Crystal; Symmetry; System; Functional; Zero phonon line (hole capture at charge -1) [eV]; Relaxation energy (hole capture at charge -1) [eV]; Mean phonon energy (hole capture at charge -1) [meV]; Classical barrier to nonradiative capture (hole capture at charge -1) [eV]; Emission peak if radiative (hole capture at charge -1) [eV]; Emission width at 300 K (hole capture at charge -1) [eV]
Ag2CdSiTeSe3; Cm; V_{Se}, 2a site at (0.85, 0, 0.7); r²SCAN+rVV10 with HSE06 band edges; 1.02; 0.17; 26; 1.03; 0.84; 0.23